[ωB97M-V//r2SCAN+rVV10] Pt(MeCp)Me3 adsorbed on bare Cu2O(111), molecular adsorption, coverage 0.81 nm⁻² (remark: not checked against measurements; partly dissociated, with a bond stretched by over 18%): E_ads (negative for stable adsorption) = -1.58 eV
[harmonic transition-state theory on r2SCAN+rVV10//rev-vdW-DF2] reaction Mo(PhEt)2* → Mo(cyclo[C(CHCH3)CHCHCHCHCH])(PhEt)* + H* on Mo(321) precovered with 7.8 H per nm², 1.67 nm² cell, PhEt: ethylbenzene (remark: the same calculation in rev-vdW-DF2 missed its lab check on clean surfaces' barriers; any barrier to entering the layer is left out; may be too fast, as any rise to the separated fragments isn't counted): log10(s_r) at 300 °C, with s_r the reactive sticking coefficient without blocking by the layer = 0.0
[HSE] monoclinic zirconia (P21/c, no. 14), Va(O)–Sr(Zr), charge -1, spin 1/2, on the O site with 3 Zr at a mean 2.09 Å, about C1 symmetry, nucleus: O with 3 Zr at 2.07 to 2.15 Å, 2.15 Å from the atom with the most spin: isotropic hyperfine parameter a for ¹⁷O = -6.01 MHz, electron–nuclear dipolar coupling constant T for ¹⁷O (A∥ = A_iso + 2T) = -2.38 MHz, ∫(ρ↑ − ρ↓) dV over the atom's Voronoi cell = 0.036 electrons, atomic s spin population ρ_s (PAW sphere) = 0.001 electrons, integrated p spin density inside the atomic PAW sphere = 0.009 electrons
[DD-RSH-CAM + a hydrogenic model with r2SCAN's band mass] romarchite (tin monoxide), Ta(Sn) defect (remark: an unsure finite-size correction; spin-orbit coupling matters here, and is left out; less sure for a partly filled d or f shell; the host's gap may be too wide; this method missed its lab check): charge-state transition level (+/0) referenced to the VBM = 0.55 eV
[ωB97X-D3(BJ) (ωB97X-V for some structures)] insertion RuCl2(CO)3(g) + SiCl2(g) → Ru(SiCl3)Cl(CO)3(g): entropy of the singlet transition state for step 2 of 2 relative to the separated reactants at 298 K and 1 bar = -183.4 J/(mol K), zero-point energy contribution to the transition-state enthalpy relative to the separated reactants (singlet pathway, step 2 of 2) = 2.7 kJ mol⁻¹
[ωB97M-V/SMD//B3LYP-D4] aqueous cleavage of the Si-O bond of Si-OH at a corner of the cage Si4O6, whose other corners bear H (a cluster model of SiO2) by HF2⁻, microsolvated by 3 extra waters, 1 mol/L etchant, associative route (remark: this method missed its lab check): Gibbs energy of activation Δ‡G for TS1 measured from the isolated reactants (formation of the Si-F bond, 25 °C) = 29.0 kJ mol⁻¹, relative free energy ΔG of transition state 2 (Si–F bond making accompanied by 3 H transfers) at 25 °C with the separated reactants taken as zero = 25.8 kJ mol⁻¹, ΔG(IM2) relative to isolated reactants (adduct, T = 25 °C) = -29.0 kJ mol⁻¹, Gibbs energy ΔG of the Si–O bond-breaking transition state TS3 at 25 °C referenced to infinitely separated reactants = 0.1 kJ mol⁻¹
[PBE0-D3(BJ)/SMD//B3LYP-D4] the aqueous cleavage of the Al-O bond of Al(OH)2(H2O)-OAl(OH)2(H2O) (a cluster model of Al2O3) by NH3, 3 further explicit waters, etchant at 1 mol/L, a path on which the metal first binds the new group (remark: this method missed its lab check; includes the metal's uptake of water; the metal may hold too few waters; forms with a further bridge, which can be much lower, were left out): relative free energy of the product complex (PC) at 25 °C, with the sum of the isolated reactants set to zero = 1.9 kJ mol⁻¹
[ωB97M-V/SMD//B3LYP-D4] third intermediate in the aqueous cleavage of the Ti-O bond of Ti(OSiH3)2(OH)-OSiH3 (a cluster model of a silicate of Ti) by H2O2 (keeping its O-O bond), 3 further explicit waters, etchant at 1 mol/L, a path on which the metal first binds the new group; at this point: with the bond whole and a new group other than water on the metal: WBI of the Ti–O bond to the leaving group = 0.77, partial charge on the central Ti from IAO population analysis = 1.46 e, IAO-derived partial atomic charge on the O being displaced = -0.92 e
[PW6B95-D3(BJ)//ωB97X-D3(BJ)] gas-phase formation of ZnHCl and SiCl(CH3)3 from ZnCl2 and SiH(CH3)3 via ligand exchange (remark: not checked against measurements): enthalpy of reaction at 298 K = -2.3 kJ mol⁻¹
[ωB97M-V/SMD//B3LYP-D4] second intermediate in the aqueous oxidation of the Ge-Ge bond of Ge(OH)2-Ge on an edge of a ten-atom cage cut from germanium and capped with H, as on a (100) face (a cluster model of germanium) by peracetic acid, 3 further explicit waters, etchant at 1 mol/L, multistep oxidation; at this point: adduct: Ge-Ge WBO (bond to leaving group) = 0.92, partial charge on the central Ge from IAO population analysis = 0.88 e, IAO-derived partial atomic charge on the Ge being displaced = 0.03 e
[PBEsol ΔSCF on r2SCAN geometries] CuAu-I ordered InGaAs2 (P-4m2, no. 115), Ru(Ga) defect, In and Ga in alternate (001) planes (the real alloy is mostly random), charge +1, atom: Ga with 4 As at 2.47 to 2.53 Å, 4.1 Å from the defect (remark: such values missed their lab check, which had only other elements; one k-point can split like atoms by about 0.3 eV): change in gallium 2p binding energy from its perfect-crystal value = 0.09 eV
[DD-RSH-CAM] rhombohedral Sb2Te3 (R-3m), interstitial Pt: nearest-neighbour distance d_NN of Pt (neighbour: Te), charge 0 = 2.55 Å